DFT results

formula & system & theory & remark & closest iridium–oxygen distance, charge state +7 [Å] & off-center displacement of Ir (charge state +7) [Å] & closest iridium–oxygen distance, charge state +6 [Å] & off-center displacement of Ir (charge state +6) [Å] & closest iridium–oxygen distance, charge state +1 [Å] & off-center displacement of Ir (charge state +1) [Å] \\
\hline
tetragonal HfO$_2$ & $\mathrm{Ir_{Hf}}$ defect & DD-RSH-CAM & this charge state isn't settled & 1.82 & 0.40 & 1.83 & 0.34 & 1.86 & 0.37 \\